First-principles data

r²SCAN gives Au2Sb [P6_3/mmc, hexagonal] an electronic density of states near the Fermi level (within about 0.2 eV) of 0.315 states/eV per atom.

rev-vdW-DF2 predicts that As2SSe2 [R-3m, rhombohedral] (remark: without LO-TO splitting) has an ω_max(Γ) of 257 1/cm.

r²SCAN predicts that HfO2 (hafnium oxide) [C2/m, monoclinic] has a lattice parameter a of 6.033 Å, a cell parameter along the b axis of 8.834 Å, a lattice constant c of 5.650 Å, a mass density of 8.144 g/cm^3, an average nearest-neighbour interatomic distance of 2.040 Å and a ∠(a, c) of the conventional cell of 121.2 deg. Measurements on HfO2 (phase not stated) find a density of 10.108 g/cm³ (X-ray diffraction).

PBEsol gives the point defect Hf_Ni in B2 NiMn [Pm-3m, cubic] (1 of 16 replaced) an electronic density of states near the Fermi level (within about 0.4 eV) of 0.821 states/eV per atom, a spin polarisation in the vicinity of the Fermi level of -38.36 %, a total spin magnetic moment of the cell of 65.13 μB and a largest single-site spin moment (m_max) of 3.390 μB.